Computed values

Crystal & Theory & Activation barrier from the separately adsorbed reactants [eV] \\
\hline
reaction TiI4* + Si* → TiI3* + SiI* on Si-terminated TiSi(210) (axes b < c < a) & RPBE//rev-vdW-DF2 & 0.34 \\